First-principles data

Calculations on the (100) surface of Zr3W3N4 (space group C2) (3.9 Å film) with HSE12s yield a work function φ of 3.22 eV.